crystal	symmetry	case	functional	local magnetic moment on Au [μ_B]
cubic nickel (Ni)	#225	Au solute atom at the (111) surface, surface: unreconstructed (557), step type: A, terrace width: 12.0 Å, step length per Au: 7.3 Å, substitution site: mid-terrace Ni (top layer)	RPBE on rescaled PBEsol geometries	0.0